Simulation summary

trigonal AgCuAl3 intermetallic (space group P3m1, #156); PET-OMat-S (machine-learned potential); B_0: 88 GPa
Ta2Mo3 (space group Fmmm); MACE-MPA-0 (machine-learned potential); B_0: 281 GPa
trigonal Cd8Se3STe4 (space group P3m1, #156); GGA-PBEsol; B_0: 50 GPa
orthorhombic platinum palladium silicide PtPdSi2 (space group Pmn2_1, #31); PET-OMAD-S (machine-learned potential); B_0: 173 GPa
orthorhombic MoW2Re intermetallic (space group Ama2, #40); SevenNet-0 (machine-learned potential); B_0: 347 GPa
BaSrCuO3 (space group Pmmn); SevenNet-l3i5 (machine-learned potential); B_0: 87 GPa
Cu3VSe3S (space group R3m); GGA-PBE; B_0: 37 GPa
TaSiC2 (space group P3m1); SevenNet-0 (machine-learned potential); B_0: 206 GPa
monoclinic lithium gallium aluminum oxide Li2GaAlO4 (space group C2/m, #12); GGA-PBEsol; B_0: 141 GPa
cubic rubidium cadmium fluoride RbCdF3 (space group Pm-3m, #221); SevenNet-0 (machine-learned potential); B_0: 54 GPa [experiment: bulk modulus = 61.4 GPa (perovskite (cubic), 298 K, adiabatic, ultrasonic pulse)]
Na2AgSb (space group Cmcm); GGA-PBE; B_0: 25 GPa
rhombohedral NaLiTaNbO6 (space group R3, #146); MACE-MPA-0 (machine-learned potential); B_0: 98 GPa